Computed values

1. reaction Ru(chd)(CO)3* → Ru(CO)3* + chd* on Al-terminated RuAl(100) precovered with 22.3 Ru per nm², 1.61 nm² cell, chd: 1,3-cyclohexadiene: harmonic transition-state theory on rev-vdW-DF2 (remark: this method missed its lab check on clean surfaces' barriers; the surface itself rearranges; the layer rearranges into a higher form than its reference, and a lower one may exist; an adsorbate's ring lies on the surface, and has nearly left its metal; it may split as it lands; the barrier may be too high, as the path starts above the reactants' lowest state; the program warned about an electronic state; the search may have missed a lower arrangement of the layer; may be too fast, as any rise to the separated fragments isn't counted) log10 of the forward rate constant in s⁻¹ at 200 °C 7.3, log10 of the forward rate constant in s⁻¹ at 300 °C 8.3, log10 of the forward rate constant in s⁻¹ at 400 °C 9.0
2. wurtzite gallium(III) nitride, pair made of substitutional beryllium on the gallium site and substitutional phosphorus on the nitrogen site, charge -1, atom: Be with 3 N at 1.78 to 1.79 Å and 1 P at 2.08 Å, part of the defect: r2SCAN net Bader charge on Be in the ground state 1.68 e
3. Pca2₁ ZrO$_2$ with 12.5% Al on cation sites, compensated by vacancies on 3.12% of O sites, in-plane lattice fixed to the polar phase's (001) plane at 0% biaxial strain, most stable orientation of this phase, one Zr$_{28}$Al$_4$O$_{62}$ special quasirandom structure: HSE06 on r2SCAN+rVV10 geometries (remark: not checked against measurements; the best-oriented polar phase is strongly distorted) energy with respect to the monoclinic-phase film 33.8 meV per formula unit
4. indium gallium oxide (amorphous, 2 In per 1 Ga), O atom (bonded to 2 In; to 3 In without the defect; 3.02 Å from the defect) at interstitial H (charge -1; as a hydroxyl; nearest metals Ga at 2.5 Å, In at 2.5 Å, In at 2.9 Å, In at 2.9 Å and Ga at 2.9 Å): LAK on r2SCAN geometries (remark: such values missed their lab check; a learned potential made the glass; metals trap two of the electrons, and in HSE06 such forms are almost never as stable as charge +1; includes a lasting rearrangement of the glass) C_Q(¹⁷O) 3.73 MHz
5. pristine MgO(100), one impact of a neutral 5 eV H atom, incident along the normal, on a line that passes 1.09 Å from O at the top and 1.11 Å from Mg at the top, slab at 0 K: PBEsol on r2SCAN geometries (remark: not checked against measurements; one trajectory, not a mean) lasting ΔE: relaxed slab with H and whatever it lost, at rest, minus pristine slab and free H 0.36 eV
6. Zr grain boundary diffusion along the Σ9 (221)[1-10] symmetric tilt boundary in fcc Cu: RPBE (remark: the same calculation in r2SCAN missed its lab check; may depend on the cell's width) migration energy of the Zr–vacancy pair on Cu sites along [11-4] 1.57 eV, Zr interstitial(cy) migration barrier along [1-10] 0.55 eV
7. a free-standing (111) film of 5 cation layers cut from cubic P-43m ZrO2, at -4.5% biaxial strain, bare, held to its symmetry: r2SCAN+rVV10 (remark: not checked against measurements) in-plane stress σ along the 6.89 Å cell vector (bulk reference at the same strain, + tensile, − compressive) -10.73 GPa, in-plane stress perpendicular to the 6.89 Å cell edge in the bulk crystal at the same strain (tensile positive) -10.76 GPa, absolute value of the bulk shear stress τ$_{xy}$ at the film's strain (x along the 6.89 Å lattice vector, z along the film normal) 0.03 GPa
8. (110) face of bare niobium, ordered monolayer of the thiol C18H38S (R-SH → RS* + ½ H2, R = octadecyl), Γ = 3.72 molecules nm⁻², 2/cell: optB88-vdW on rev-vdW-DF2 geometries (remark: not checked against measurements) monolayer formation energy per molecule from the uncoated substrate and the vapor (negative values favorable) -4.69 eV